Q: What does r2SCAN meta-GGA give for NiRhRu₄ in No. 156 (P = 2.5 GPa)?
A: The electronic density of states near the Fermi level (within about 0.2 eV) is 0.973 states/eV per atom.

Q: What does HISS give for PtCoO2 in R-3m (+2.25% shear strain between [1-100] and [0001])?
A: The electronic density of states near the Fermi level (within about 0.2 eV) is 0.053 states/eV per atom, the strain-induced change in total energy is 1.543 meV/atom and the shear stress τ is 2.174 GPa.

Task: estimate the OFR2 result for IrCo₅ in No. 123 (-1.5% (001) biaxial strain, out-of-plane dimension fixed).
Answer: electronic density of states near the Fermi level (within about 0.2 eV) 1.194 states/eV per atom, spin polarization around the Fermi energy -43.48 % and highest spin magnetic moment among all atomic sites 1.713 μ_B

Q: What does HSE06 hybrid DFT give for SnHfS3Te in P3m1 (on the lattice of SnPtS3Te)?
A: The electronic density of states near the Fermi level (within about 0.2 eV) is 0.163 states/eV per atom.

Task: estimate the r2SCAN meta-GGA result for Ta₇Ti in No. 123 (+1% strain applied along the [001] axis).
Answer: electronic density of states near the Fermi level (within about 0.2 eV) 1.460 states/eV per atom, strain-induced change in total energy 0.791 meV/atom and uniaxial stress σ (positive in tension) 1.300 GPa

Task: estimate the DFT-LDA result for In2CoNiSn2 in R3m (+1.6% biaxial strain in the (11-20) plane, other dimensions held).
Answer: electronic density of states near the Fermi level (within about 0.2 eV) 0.600 states/eV per atom, strain-induced change in total energy 7.507 meV/atom and mean biaxial stress (tension positive) 3.595 GPa

Q: What does r2SCAN meta-GGA give for Rh₅Ta in No. 65?
A: The electronic density of states near the Fermi level (within about 0.2 eV) is 0.746 states/eV per atom.

Q: What does BLYP give for Ru₂Cr in No. 12 (+2.4% (001) biaxial strain)?
A: The electronic density of states near the Fermi level (within about 0.2 eV) is 1.095 states/eV per atom.

Task: estimate the r2SCAN meta-GGA result for Hf2ZrN2 in R3m (at 5 GPa).
Answer: electronic density of states near the Fermi level (within about 0.2 eV) 0.300 states/eV per atom

Task: estimate the DFT (PBEsol) result for Mg₂Ti₅ in No. 12 (+2.25% strain along the [010] axis, no transverse cell relaxation).
Answer: electronic density of states near the Fermi level (within about 0.2 eV) 1.321 states/eV per atom, strain-induced change in total energy 1.957 meV/atom and uniaxial stress σ (positive in tension) 2.589 GPa

Task: estimate the rev-vdW-DF2 result for MoVSnS₆ in No. 156 (P = 3 GPa).
Answer: electronic density of states near the Fermi level (within about 0.2 eV) 0.320 states/eV per atom, spin polarization around the Fermi energy 21.46 % and highest spin magnetic moment among all atomic sites 0.963 μ_B

Task: estimate the HSEsol result for SnTa₂S₂Se₄ in No. 156.
Answer: electronic density of states near the Fermi level (within about 0.2 eV) 0.377 states/eV per atom

Q: What does r2SCAN meta-GGA give for InPtU in No. 189 (+1.5% (10-10) biaxial strain)?
A: The electronic density of states near the Fermi level (within about 0.2 eV) is 0.957 states/eV per atom, the spin polarization around the Fermi energy is 54.06 % and the highest spin magnetic moment among all atomic sites is 2.393 μ_B.

Task: estimate the optB88-vdW result for CoAg₄ in No. 72.
Answer: electronic density of states near the Fermi level (within about 0.2 eV) 0.722 states/eV per atom, spin polarization around the Fermi energy -60.10 % and highest spin magnetic moment among all atomic sites 1.548 μ_B

Task: estimate the r2SCAN meta-GGA result for In₂Ba₂P₂O in No. 139.
Answer: electronic density of states near the Fermi level (within about 0.2 eV) 0.487 states/eV per atom

Task: estimate the r2SCAN meta-GGA result for ZnRu₃Hf₄ in No. 123.
Answer: electronic density of states near the Fermi level (within about 0.2 eV) 0.224 states/eV per atom, polycrystalline shear modulus in the Voigt-Reuss-Hill approximation 94.79 GPa, Young's modulus (Voigt–Reuss–Hill average) 242.0 GPa, single-crystal elastic constant C11 345.8 GPa, single-crystal elastic constant C12 104.6 GPa and single-crystal elastic constant C13 113.9 GPa

Q: What does DFT-LDA give for PtCo₃Fe₃Mn in No. 99 (-3% (001) biaxial strain, out-of-plane dimension fixed) (remark: not the ground state; doubtful)?
A: The electronic density of states near the Fermi level (within about 0.2 eV) is 1.204 states/eV per atom, the spin polarization around the Fermi energy is 18.11 %, the highest spin magnetic moment among all atomic sites is 2.002 μ_B, the E_MAE (easy axis > 0) is 0.247 meV/atom, the magnetocrystalline anisotropy energy per unit volume (positive values favor an easy axis) is 3.968 MJ/m³ and the orbital moment of the most magnetic element is 0.087 μ_B.

Q: What does DFT (PBEsol) give for Zn₂CuV in No. 123 (remark: not the ground state)?
A: The electronic density of states near the Fermi level (within about 0.2 eV) is 0.814 states/eV per atom, the average band velocity magnitude at EF is 2.977 10⁵ m/s, the spin polarization around the Fermi energy is -30.30 %, the polycrystalline shear modulus in the Voigt-Reuss-Hill approximation is 61.10 GPa, the Young's modulus (Voigt–Reuss–Hill average) is 158.5 GPa and the single-crystal elastic constant C11 is 175.5 GPa.

Q: What does r²SCAN+rVV10 give for Ga₂Zn₃Ni₃ in No. 47?
A: The electronic density of states near the Fermi level (within about 0.2 eV) is 0.426 states/eV per atom.

Q: What does rSCAN give for Ti₂ScBaO₆ in No. 123?
A: The electronic density of states near the Fermi level (within about 0.2 eV) is 0.363 states/eV per atom, the spin polarization around the Fermi energy is 37.85 % and the highest spin magnetic moment among all atomic sites is 0.244 μ_B.

Q: What does AM05 give for Zr2MnAg in P4/mmm (at 7.5 GPa)?
A: The electronic density of states near the Fermi level (within about 0.2 eV) is 0.902 states/eV per atom and the average band velocity magnitude at EF is 3.642 10⁵ m/s.

Q: What does mBEEF give for Ru3Pt2NiAl2 in P4/mmm (+3.6% shear strain between [001] and [110])?
A: The electronic density of states near the Fermi level (within about 0.2 eV) is 0.925 states/eV per atom.

Task: estimate the DFT-LDA result for MgCdSn2O4 in Cmmm (on the lattice of MgCdZn2O4).
Answer: electronic density of states near the Fermi level (within about 0.2 eV) 0.273 states/eV per atom

Task: estimate the SCAN+rVV10 result for Au₅Sr in No. 191 (remark: doubtful).
Answer: electronic density of states near the Fermi level (within about 0.2 eV) 0.403 states/eV per atom

Q: What does r2SCAN meta-GGA give for WLaSr₂O₆ in No. 12 (+1% (001) biaxial strain, out-of-plane dimension fixed)?
A: The electronic density of states near the Fermi level (within about 0.2 eV) is 0.448 states/eV per atom, the strain-induced change in total energy is 2.269 meV/atom and the mean biaxial stress (tension positive) is 2.683 GPa.

Task: estimate the DFT (PBEsol) result for LaAsSb in P4/nmm (remark: doubtful).
Answer: electronic density of states near the Fermi level (within about 0.2 eV) 0.721 states/eV per atom

Task: estimate the HSE06 hybrid DFT result for In₄NAs₂Sb in No. 160 (-2% strain applied along the [0001] axis).
Answer: electronic density of states near the Fermi level (within about 0.2 eV) 0.090 states/eV per atom

Task: estimate the PBEsol+SOC result for Al₂PtEu in No. 63.
Answer: electronic density of states near the Fermi level (within about 0.2 eV) 1.617 states/eV per atom, highest spin magnetic moment among all atomic sites 6.456 μ_B and largest absolute orbital contribution to an atom's magnetic moment 0.540 μ_B

Q: What does DFT (PBEsol) give for InPd₆Mg in No. 123?
A: The electronic density of states near the Fermi level (within about 0.2 eV) is 0.980 states/eV per atom, the polycrystalline shear modulus in the Voigt-Reuss-Hill approximation is 44.86 GPa, the Young's modulus (Voigt–Reuss–Hill average) is 123.2 GPa, the single-crystal elastic constant C11 is 189.6 GPa, the single-crystal elastic constant C12 is 147.5 GPa and the single-crystal elastic constant C13 is 147.8 GPa.

Q: What does DFT (PBEsol) give for Ni₃VTi₂ in No. 166?
A: The electronic density of states near the Fermi level (within about 0.2 eV) is 1.338 states/eV per atom.

Task: estimate the DFT-LDA result for NbPt in Pmma.
Answer: electronic density of states near the Fermi level (within about 0.2 eV) 0.859 states/eV per atom and average band velocity magnitude at EF 4.049 10⁵ m/s

Task: estimate the rev-vdW-DF2 result for InAlSc₂Te₆ in No. 8.
Answer: electronic density of states near the Fermi level (within about 0.2 eV) 0.149 states/eV per atom